At the MACE-MPA-0+D3(BJ) (machine-learned potential) level, MgSc$_{2}$SnO$_{6}$ [P$\bar{3}$m1] shows an elastic constant C$_{44}$ of 28.42 GPa and a ν (Hill average) of 0.323.
At the GGA-PBEsol level, CdSnGeO$_{5}$ [C2/c] shows an E$_{form}$ of -1.6 eV/atom.
According to r2SCAN+rVV10, CoAu$_{5}$ [P4/mmm] has a net spin moment of 0.3 μ_B/atom.
According to LDA, a two-dimensional (2D) nanosheet of ScGeBiTe$_{4}$ has a calculated minimum direct band gap of 0.892 eV.
According to PET-OMat-S (machine-learned potential), Mg$_{2}$PbSnTe$_{4}$ [P2/m] (remark: without LO-TO splitting) has a top zone-centre optical mode of 187 cm-1.
According to HSE06, monoclinic Cs2SrSnGeSe4 [Cm] has a calculated minimum direct band gap of 1.583 eV.
According to HISS, Nb$_{3}$Mo$_{3}$GaGe [R3] has a density of states within about 0.2 eV of the Fermi energy of 0.285 states/eV per atom.
According to GGA-PBEsol, CdO [Fm-3m] (+1% biaxial strain in the (001) plane) has a density of states within about 0.2 eV of the Fermi energy of 0.205 states/eV per atom, a ⟨v$_{F}$⟩ of 2.259 10⁵ m/s, a strain-induced change in total energy of 1.577 meV atom⁻¹ and a mean in-plane stress (negative in compression) of 1.901 GPa.
At the LDA level, Cu2HgZrS2Te2 [C2] (-2.25% uniaxial strain along [001]) shows a calculated band gap of 0.3 eV.
According to LDA, MnPt$_{5}$Sb [P4/mmm] (using the MnCu$_{5}$Sb cell parameters) has a net spin moment of 0.5 μ_B/atom.
According to optB86b-vdW, K$_{2}$AuCuTe$_{2}$ [C2/m] has a calculated band gap of 1.4 eV.
At the GGA-PBEsol level, CaMgGe [P$\bar{6}$2m] shows a lowest zone-center optical phonon frequency (negative if imaginary) of 112.6 cm-1, a R at 589 nm of 60.59 %, an index of refraction n for 589 nm light of 4.198, an absorption index k at 589 nm of 3.948, an index of refraction n for 193 nm light of 0.808 and an absorption index k at 193 nm of 1.802.